According to a learned potential, in random cells that it relaxed and DFT didn't, the sodium lithium aluminum telluride NaLiAl2Te4 [I-4, #82] (pair: Li Na) has a chemical ordering energy predicted by a machine learning interatomic potential of -3 meV per atom. In the lab, BaCu2SnSe4 (Ama2) shows a density of 5.555 g/cm³ (orthorhombic, calculated from X-ray cell). At the r²SCAN+rVV10 level, the barium copper tin selenide BaCu2SnSe4 [Ama2, #40] shows a mass per unit volume of 5.56 g cm⁻³, a signed distance to the hull of all other phases (positive above) of -1 meV per atom and a cohesion energy of 3.97 eV atom⁻¹. At the DFT (r2SCAN) level, YBiMn2O6 [Pmc21] shows a calculated energy gap of 1.04 eV. According to r²SCAN+U, MgNiCo3O8 [R3m] (element: Li) has a mean binding energy of lithium atoms occupying interstitial voids of 4.90 eV atom⁻¹, an average Li intercalation voltage of 4.90 V, a volumetric swelling on lithium uptake of 0.6 %, an energy of the Li-filled structure relative to competing phases of 2 meV per atom and a V_avg for Li intercalation of 4.90 V. According to DD-RSH-CAM with spin-orbit coupling, Tl2Hg2Se3S [P1, #1] has a calculated bandgap difference (lowest direct − fundamental, DD-RSH-CAM) of 0.61 eV. According to DFT (r2SCAN), Zr2Co4SnGe [R-3m] has a total magnetic moment per atom of 0.50 μB per atom. According to DFT (r2SCAN), Cm3NiPd2 [Cmcm, #63] has an E_form of -0.64 eV atom⁻¹. At the HSEsol level, the potassium cadmium telluride K2Cd3Te4 [C222, #21] shows a total magnetic moment per atom of 0.00 μB per atom. At the DFT (r2SCAN) level, the tantalum nickel silicide Ta2NiSi2 [Immm, #71] shows an E_form of -0.70 eV atom⁻¹. According to DFT (r2SCAN), NaCl3 [Pa-3] has a mass per unit volume of 2.17 g cm⁻³, a signed distance to the hull of all other phases (positive above) of 70 meV per atom and a cohesion energy of 2.28 eV atom⁻¹. When TiF4 (Pnma) is measured, the formation enthalpy is -1650.1 kJ/mol (298 K). At the r²SCAN+rVV10 level, the titanium fluoride TiF4 [Pmmn, #59] shows an E_form of -3.64 eV atom⁻¹. At the DFT (r2SCAN) level, MnPO4 [Cmcm, #63] shows an E_form of -2.28 eV atom⁻¹. According to DFT (r2SCAN), BaRuPdSb2 [P4/nmm] has a rigidity modulus of 32 GPa and a modulus of elasticity of 82 GPa. At the DFT (PBE) level, the rubidium tantalum telluride Rb3TaTe4 [P-42_1c, #114] shows a mass per unit volume of 4.33 g cm⁻³, a signed distance to the hull of all other phases (positive above) of -62 meV per atom and a cohesion energy of 3.31 eV atom⁻¹. At the r²SCAN+rVV10 level, Tl2BO4F [P-3m1, #164] shows an atomic volume of 16.9 Å^3/atom. According to hybrid DFT (HSE06), Li2Ge(CN2)2 [P-3m1] has a calculated energy gap of 2.67 eV.